Calculations on NaBP₂O₇ [Aem2] with r2SCAN+rVV10 yield a static dielectric constant of 4.0.
With r2SCAN+rVV10, we obtain for CsSeCN [P4mm] a static dielectric constant of 5.5.